First-principles data

Formula	Symmetry	System	Method	Remark	Result
bare Pt(111) substrate	-	ordered monolayer of the phosphonic acid C8H19O3P (R-PO(OH)2 → RPO3* + H2, R = octyl), surface density 3.75 molecules per nm², 1 in each cell	r²SCAN+rVV10 on rev-vdW-DF2 geometries	not checked against measurements	energy of reaction per attached molecule starting from the unfunctionalised substrate and the gas (negative if downhill) -0.59 eV; work function of the bare surface 5.84 eV
the reaction MoO2Br2* → MoO2Br* + Br* on Si-terminated tetragonal MoSi2(112) precovered with 7.3 H per nm²	-	1.24 nm² cell	rev-vdW-DF2	this method missed its lab check on clean surfaces' barriers; the saddle has no imaginary mode on a rigid slab; the surface itself rearranges; the layer rearranges into a higher form than its reference, and a lower one may exist	transition-state energy referenced to the vapor-phase reactant -2.06 eV; transition-state destabilization relative to the clean surface, both energies referenced to the gas (positive = less stable) 0.87 eV
aqueous-phase Ge-O bond scission by H3PO4 in the SiGe oxide model cluster Ge(OH)2F-OSiH3	-	associative pathway, 3 additional explicit waters, etchant concentration 1 mol/L	r²SCAN-D4/SMD//B3LYP-D4	this method missed its lab check; the change with temperature is unreliable	log10(k_Eyring/s⁻¹) per bond at 80 °C with 1 mol/L etchant 4.4
fluorinated monoclinic HfO2(001), with 7.6 bridging F per nm²	-	Hf atom (bonded to 3 N and 5 C, and to O and F of the surface) of intact adsorbed HfCp(NMe2)3, coverage 0.95 per nm²	r²SCAN+rVV10	one of several forms of this termination; the surface is metastable, as it has a lower form	distance from Hf to its nearest bonded N neighbour 2.07 Å; length of the longest hafnium–nitrogen bond 2.41 Å; distance from Hf to its nearest bonded C neighbour 2.51 Å; length of the longest hafnium–carbon bond 2.65 Å; Hf–O bond length to the surface 2.24 Å; Hf–F bond length to the surface 2.41 Å
a-InGaO (In:Ga = 1:2)	-	O atom (bonded to 2 In and 1 Ga; 3.36 Å from the defect) at interstitial H (charge +1; as a hydroxyl; nearest metals Ga at 2.6 Å, Ga at 2.6 Å, Ga at 2.7 Å, Ga at 3.1 Å and In at 3.3 Å)	HSE06 on r²SCAN geometries	such values missed their lab check; a learned potential made the glass; includes a lasting rearrangement of the glass	C_Q (e²qQ/h) of ¹⁷O 5.77 MHz
(20-25) symmetric tilt boundary about the [1-210] axis in hexagonal close-packed Hf	-	-	RPBE	not checked against measurements; a lower structure may exist	work of separation of the interface 2.94 J/m^2
niobium trialuminide (NbAl3)	I4/mmm	platinum diffusing by the vacancy mechanism, Al sublattice, paired with V_Al, rich limits at the elemental references or the onset of spontaneous vacancy formation, other compounds not considered	PBEsol on r²SCAN geometries	the same calculation in r2SCAN missed its lab check; diffusion in real samples may be far faster	diffusion activation energy at the equilibrium vacancy concentration under Nb-rich conditions 4.11 eV; diffusion activation energy at the equilibrium vacancy concentration under Al-rich conditions 4.68 eV
initially bare Ta(110), after adsorbing 13.0 O per nm²	-	removal of one surface atom as Ta(g), 0.92 nm² cell	RPBE//r²SCAN+rVV10	not checked against measurements; an upper bound	ΔE_rem (minimum over sites found, any ligands supplied by the surface) 7.43 eV